Calculated properties

Calculations on ZrPbTeSe6 [Cm] with r²SCAN yield a compression modulus of 21 GPa.
With PET-MAD-S 1.6 (machine-learned potential), we obtain for CsRbLi2Hg2Te4 [Cmm2] a compression modulus of 15 GPa.
With PET-OMAD-S (machine-learned potential), we obtain for SrCaZnAs2 [Cmc2_1] a compression modulus of 45 GPa.
Calculations on YCoH6 [R-3m] with PET-OMat-S (machine-learned potential) yield a compression modulus of 81 GPa.